Simulation summary

loss of one H atom from adsorbed CH$_{3}$CH$_{2}$CHC to the surface, forming CH$_{3}$CHCHC* and H*, on Si-terminated TiSi$_{2}$ (C54) (111)
functional: rev-vdW-DF2
remark: this method missed its lab check
E$_{a}$ from the adsorbed reactant: 1.06 eV